Relaxed structures from a DFT study of N substituting for O at the (101) twin boundary in monoclinic HfO2

They can include metastable forms and reference structures, such as a clean host or a free molecule. Learned potentials proposed many of the starting structures, and made any amorphous part.

A periodic cell (Hf80NO159, charge -1), relaxed in r2SCAN:
240
Lattice="5.1817 7.9432 0 -5.1817 7.9432 0 0 0 33.8204" pbc="T T T"
Hf -2.724 7.965 0.132
Hf 2.457 7.965 0.132
O -3.846 6 0.191
O 1.336 6 0.191
O -1.052 9.143 0.308
O 4.13 9.143 0.308
O -1.605 6.89 1.5
O 3.576 6.89 1.499
O 1.235 3.826 1.567
Hf -0.2 5.447 1.638
O 1.235 11.77 1.567
Hf -0.201 13.39 1.638
Hf 0.187 2.003 1.748
Hf 0.187 9.946 1.748
O -1.384 3.702 1.824
O -1.384 11.645 1.824
O -3.625 8.415 1.91
O 1.557 8.415 1.91
O -1.007 8.96 3.131
O 4.175 8.96 3.131
O 1.267 5.873 3.155
O 1.267 13.816 3.154
Hf -2.373 7.471 3.367
Hf 2.808 7.471 3.367
Hf 2.376 4.04 3.459
Hf 2.375 11.983 3.459
O 0.958 2.584 3.682
O -1.257 5.66 3.656
O 0.958 10.528 3.682
O -1.257 13.604 3.655
O -1.65 3.022 4.803
O -3.866 7.916 4.829
O 1.316 7.916 4.829
O -1.65 10.966 4.804
Hf -0.222 1.589 5.036
Hf -0.223 9.533 5.035
Hf 0.215 6.093 5.146
Hf 0.216 14.036 5.146
O -1.339 7.71 5.324
O 3.843 7.71 5.324
O 1.688 4.704 5.358
O 1.688 12.647 5.357
O 1.265 2.029 6.517
O -0.899 5.032 6.496
O 1.264 9.972 6.516
O -0.9 12.975 6.495
Hf -2.366 3.642 6.728
Hf -2.368 11.585 6.73
Hf -2.811 8.148 6.832
Hf 2.37 8.149 6.831
O -4.294 6.775 7.049
O -1.258 9.765 7.007
O 3.925 9.765 7.007
O 0.888 6.776 7.05
O 1.334 4.087 8.196
O -1.696 7.07 8.167
O 3.486 7.072 8.165
O 1.335 12.029 8.194
Hf -0.214 5.69 8.42
Hf -0.217 13.633 8.418
Hf 0.224 2.258 8.511
Hf 0.223 10.2 8.509
O -1.329 3.868 8.698
O -3.471 8.825 8.732
O 1.712 8.827 8.73
O -1.328 11.811 8.698
O -0.886 9.119 9.845
O 4.296 9.121 9.847
O -3.916 6.13 9.886
O 1.266 6.136 9.889
Hf -2.363 7.74 10.096
Hf 2.819 7.743 10.095
Hf -2.807 4.307 10.199
Hf 2.378 4.305 10.212
O 0.898 2.925 10.403
O -1.255 5.924 10.381
O 0.898 10.868 10.4
O -1.255 13.868 10.379
O -1.675 3.249 11.536
O -1.678 11.187 11.537
O -3.839 8.176 11.572
O 1.35 8.194 11.568
Hf -0.205 1.856 11.783
Hf -0.219 9.81 11.779
Hf 0.232 6.365 11.895
Hf 0.223 14.296 11.896
O 1.67 4.944 12.098
O -1.308 7.983 12.062
O 3.873 7.98 12.066
O 1.663 12.876 12.095
O 1.278 2.28 13.231
O -0.945 5.361 13.219
O 1.264 10.245 13.235
O -0.968 13.321 13.234
Hf -2.364 3.908 13.467
Hf 2.385 8.435 13.544
Hf -2.402 11.859 13.515
Hf -2.792 8.413 13.554
O -1.248 2.087 13.733
O -4.175 6.932 13.77
O 0.996 6.969 13.77
O -1.26 10.021 13.755
O -1.558 7.452 14.992
O 3.631 7.494 14.999
N 1.403 4.27 15.144
O 1.389 12.199 15.082
Hf -0.111 5.877 15.178
Hf -0.183 13.897 15.17
Hf 0.237 2.539 15.286
O -1.275 4.109 15.332
Hf 0.206 10.451 15.277
O -3.563 8.993 15.39
O 1.651 9.044 15.392
O -1.173 12.067 15.356
O -4.129 6.758 16.613
O 1.015 6.852 16.627
Hf -2.439 7.925 16.739
O -1.324 9.877 16.702
Hf 2.726 7.951 16.773
O 3.831 9.92 16.759
Hf -2.453 3.945 17.043
Hf -2.515 11.914 16.963
O -1.306 5.884 17.11
O 3.835 5.941 17.091
O 1.045 10.719 17.227
O 1.081 2.684 17.26
O 1.581 5.033 18.389
O 1.602 12.977 18.419
Hf 0.189 6.487 18.543
O -1.268 8.094 18.479
O 3.923 8.09 18.491
Hf 0.188 14.413 18.538
Hf -0.222 9.928 18.642
Hf -0.202 1.961 18.66
O -1.569 3.505 18.849
O -3.837 8.205 18.79
O 1.361 8.238 18.784
O -1.583 11.443 18.822
O 0.978 2.967 20.061
O 3.908 6.045 20.076
O -1.276 6.051 20.083
O 0.974 10.914 20.054
Hf 2.369 4.434 20.238
Hf -2.821 4.441 20.27
Hf -2.395 7.87 20.357
Hf 2.789 7.872 20.36
O -3.932 6.247 20.591
O 1.253 6.25 20.574
O -0.978 9.328 20.602
O 4.206 9.325 20.618
O -3.535 8.899 21.732
O 1.644 8.899 21.732
O -1.331 4.003 21.76
O -1.334 11.945 21.752
Hf 0.212 2.383 21.939
Hf 0.207 10.322 21.931
Hf -0.223 5.819 22.042
Hf -0.23 13.761 22.045
O 1.326 4.209 22.253
O -1.693 7.211 22.286
O 3.484 7.208 22.286
O 1.324 12.146 22.256
O -4.3 6.888 23.42
O 0.883 6.889 23.419
O -1.274 9.889 23.443
O 3.908 9.889 23.448
Hf -2.823 8.271 23.626
Hf 2.358 8.273 23.628
Hf -2.38 3.765 23.73
Hf -2.382 11.709 23.725
O 1.25 2.155 23.937
O 1.249 10.097 23.937
O -0.902 5.143 23.976
O -0.901 13.083 23.976
O 1.696 4.849 25.091
O -1.342 7.834 25.125
O 3.839 7.833 25.125
O 1.696 12.791 25.093
Hf 0.209 6.223 25.314
Hf 0.209 14.166 25.315
Hf -0.231 1.715 25.41
Hf -0.231 9.659 25.409
O -3.861 8.051 25.626
O 1.321 8.052 25.626
O -1.71 3.095 25.658
O -1.711 11.038 25.655
O 0.877 2.799 26.773
O -1.269 5.788 26.815
O 0.877 10.742 26.773
O -1.269 13.731 26.815
Hf 2.36 4.173 26.994
Hf 2.359 12.117 26.996
Hf -2.378 7.609 27.098
Hf 2.803 7.608 27.098
O 1.254 5.997 27.305
O -0.91 8.999 27.328
O 4.272 8.999 27.328
O 1.254 13.94 27.306
O -1.347 3.736 28.499
O -3.504 8.672 28.465
O 1.678 8.672 28.465
O -1.347 11.679 28.498
Hf 0.207 2.118 28.68
Hf 0.207 10.061 28.68
Hf -0.23 5.559 28.791
Hf -0.23 13.502 28.791
O 1.308 3.941 28.992
O -1.659 6.99 29.018
O 3.522 6.99 29.018
O 1.308 11.885 28.992
O -4.229 6.555 30.14
O 0.953 6.555 30.14
O -1.264 9.629 30.166
O 3.918 9.629 30.166
Hf -2.811 8.011 30.368
Hf 2.371 8.011 30.368
Hf -2.379 11.441 30.458
Hf 2.803 11.441 30.459
O -1.01 4.986 30.692
O -3.92 9.844 30.667
O 1.262 9.844 30.667
O -1.01 12.929 30.692
O 1.555 4.443 31.913
O 1.555 12.386 31.913
O -1.385 7.672 31.997
O 3.796 7.672 31.997
Hf 0.185 5.974 32.078
Hf 0.185 13.917 32.078
Hf -0.203 1.475 32.189
Hf -0.203 9.418 32.189
O -1.608 2.917 32.322
O -3.948 7.797 32.256
O 1.234 7.797 32.256
O -1.609 10.86 32.322
O -1.052 5.171 33.515
O -1.052 13.114 33.515
O -3.848 9.972 33.631
O 1.334 9.972 33.631
Hf 2.458 3.995 33.694
Hf 2.458 11.938 33.694
